Simulation summary

monoclinic Y₂MoO₆ by r2SCAN+U -> density 5.36 g/cm³, energy above competing phases -42 meV/atom
clinopyroxene MgFeSi₂O₆ (space group C2/c) by r2SCAN -> density 3.77 g/cm³, energy above competing phases 52 meV/atom, cohesive energy 5.93 eV/atom
Sr2CaAlO4F (space group Fmmm) by r2SCAN -> density 4.48 g/cm³, energy above competing phases 15 meV/atom, cohesive energy 5.76 eV/atom
Cu₈Ga₇RuO₁₆ (space group P1) by r2SCAN -> density 5.99 g/cm³
wolframite-type MnMoO₄ by r2SCAN -> density 5.32 g/cm³, energy above competing phases -58 meV/atom, cohesive energy 5.53 eV/atom [measured: MnMoO4 (α, C2/m): density 4.178 g/cm³ (from lattice constants)]
Nb₂Fe₃Ga (space group P6₃/mmc) by r2SCAN -> density 8.43 g/cm³, energy above competing phases 7 meV/atom, cohesive energy 5.14 eV/atom, states at Fermi level 0.98 per eV per atom
LaBi3Te6 (space group R3m) by r2SCAN+rVV10 -> density 7.04 g/cm³, energy above competing phases 50 meV/atom, cohesive energy 3.29 eV/atom
CsAgTe₂ (space group C2/m) by r2SCAN -> density 5.40 g/cm³, energy above competing phases 14 meV/atom, cohesive energy 2.65 eV/atom
Ag₁₂HgS₆ (space group R3̄) by r2SCAN+rVV10 -> density 7.32 g/cm³, energy above competing phases 38 meV/atom, cohesive energy 3.09 eV/atom
ThRhSn (space group P6̄2m) by r2SCAN -> density 11.13 g/cm³, energy above competing phases -113 meV/atom, cohesive energy 5.86 eV/atom, states at Fermi level 0.22 per eV per atom
B2 MnRh by r2SCAN -> density 9.38 g/cm³, energy above competing phases -91 meV/atom, cohesive energy 4.75 eV/atom, states at Fermi level 0.81 per eV per atom
La17Sn6MoO36 (space group P1) by r2SCAN -> density 6.03 g/cm³, energy above competing phases 140 meV/atom, cohesive energy 6.27 eV/atom
TiNb (space group Cmmm) by r2SCAN -> density 6.59 g/cm³, energy above competing phases 47 meV/atom, cohesive energy 5.51 eV/atom, states at Fermi level 1.23 per eV per atom
Sb₂AsSe₂ (space group C2/m) by r2SCAN+rVV10 -> density 5.95 g/cm³, energy above competing phases -4 meV/atom, cohesive energy 3.01 eV/atom
Li₂Mg₆Cu (space group P3̄m1) by r2SCAN -> density 2.13 g/cm³, energy above competing phases 32 meV/atom, cohesive energy 1.96 eV/atom, states at Fermi level 0.29 per eV per atom
Li₁₈Ta₁₇TcO₃₆ (space group P3m1) by r2SCAN -> density 9.40 g/cm³, energy above competing phases 61 meV/atom, cohesive energy 6.31 eV/atom
NaMgF₃ (space group Pnma) by r2SCAN -> density 3.12 g/cm³, energy above competing phases -24 meV/atom, cohesive energy 4.60 eV/atom [measured: density 3.058 g/cm³ (neighborite, perovskite type, Pcmn, X-ray density)]
Cu₂CoO₄ (space group Fd3̄m) by r2SCAN+U+rVV10 -> density 5.95 g/cm³, energy above competing phases 82 meV/atom, states at Fermi level 0.03 per eV per atom
Li₃Ga₂ (space group R3̄m) by r2SCAN+rVV10 -> density 3.61 g/cm³, energy above competing phases -5 meV/atom, cohesive energy 2.53 eV/atom, states at Fermi level 0.18 per eV per atom
Ac3In11 (space group Immm) by r2SCAN+rVV10 -> density 8.20 g/cm³, energy above competing phases 8 meV/atom, cohesive energy 3.38 eV/atom, states at Fermi level 0.31 per eV per atom
CoZn₁₅Sn₁₆Sb₁₆As₁₆ (space group P1) by r2SCAN+rVV10 -> density 5.68 g/cm³, energy above competing phases 30 meV/atom, cohesive energy 2.94 eV/atom, states at Fermi level 0.00 per eV per atom
Lu₈Bi₇NbO₃₂ (space group C2) by r2SCANh -> density 9.68 g/cm³, energy above competing phases 4 meV/atom
HfZrC2 (space group P4/mmm) by r2SCAN+rVV10 -> density 9.60 g/cm³, energy above competing phases 5 meV/atom, cohesive energy 8.09 eV/atom, states at Fermi level 0.12 per eV per atom
NaPd6Si4 (space group P-6m2) by r2SCAN -> density 7.73 g/cm³, energy above competing phases 23 meV/atom, cohesive energy 4.63 eV/atom, states at Fermi level 0.27 per eV per atom